Crystal & Symmetry & System & Theory & Remark & Result \\
\hline
TiNi$_{3}$ & P6$_{3}$/mmc, no. 194 & - & PBEsol & - & N(E) within ~0.2 eV of E$_{F}$ 0.323 states/eV per atom; E − E(I4/mmm) -49.92 meV atom⁻¹ \\
Ti$_{2}$NbVSi$_{4}$ & Pmmm, no. 47 & ε$_{biax}$ = -4.5% in the (010) plane, all other strains zero & PBEsol & - & N(E) within ~0.2 eV of E$_{F}$ 0.468 states/eV per atom; elastic strain energy 91.44 meV atom⁻¹; average in-plane stress (σ$_{xx}$ + σ$_{yy}$)/2 (tensile > 0) -25.70 GPa \\
Ba$_{2}$PtCuSb$_{2}$ & P-6m2, no. 187 & - & HSE06 & - & N(E) within ~0.2 eV of E$_{F}$ 0.268 states/eV per atom \\
inverse Heusler Mn$_{2}$CoSi & - & - & PBEsol & - & N(E) within ~0.2 eV of E$_{F}$ 0.768 states/eV per atom; mean magnitude of the group velocity on the Fermi surface 1.391 10⁵ m/s; DOS spin polarization near E$_{F}$ 97.53 %; isotropic shear modulus μ (Hill approximation) 107.6 GPa; Hill Young's modulus E$_{H}$ 281.8 GPa; elastic stiffness coefficient c$_{11}$ 320.3 GPa \\
Au$_{5}$AgSb & P4/mmm, no. 123 & - & rSCAN & - & N(E) within ~0.2 eV of E$_{F}$ 0.390 states/eV per atom \\
nickel monosilicide & Pmmn, no. 59 & strained +2.4% in shear between [100] and [001] & OFR2 & - & N(E) within ~0.2 eV of E$_{F}$ 0.274 states/eV per atom; mean magnitude of the group velocity on the Fermi surface 5.844 10⁵ m/s; elastic strain energy 2.423 meV atom⁻¹; shearing stress 2.873 GPa \\
Ga$_{4}$SSe$_{3}$Te$_{2}$ & R3m, no. 160 & - & r2SCAN+D3(BJ) & - & N(E) within ~0.2 eV of E$_{F}$ 0.245 states/eV per atom \\
W$_{2}$Ta$_{3}$Ni & P4/mmm, no. 123 & strained +2.25% in shear between [001] and [100] & LDA & - & N(E) within ~0.2 eV of E$_{F}$ 0.918 states/eV per atom; elastic strain energy 1.937 meV atom⁻¹; shearing stress 1.803 GPa \\
Ta$_{2}$AlC MAX phase & - & under 15 GPa & r2SCAN & - & N(E) within ~0.2 eV of E$_{F}$ 0.280 states/eV per atom \\
TaPt$_{3}$ & Pm-3m, no. 221 & -2% biaxial strain parallel to (110) & PBEsol & - & N(E) within ~0.2 eV of E$_{F}$ 1.093 states/eV per atom; mean magnitude of the group velocity on the Fermi surface 2.652 10⁵ m/s; elastic strain energy 11.50 meV atom⁻¹; average in-plane stress (σ$_{xx}$ + σ$_{yy}$)/2 (tensile > 0) -5.295 GPa \\
BaLaPt & P4/nmm, no. 129 & - & SOGGA & doubtful & N(E) within ~0.2 eV of E$_{F}$ 0.990 states/eV per atom \\
Sr2Zn4Ga3Sn & P-4m2 & at 6 GPa & PBEsol & - & N(E) within ~0.2 eV of E$_{F}$ 0.314 states/eV per atom \\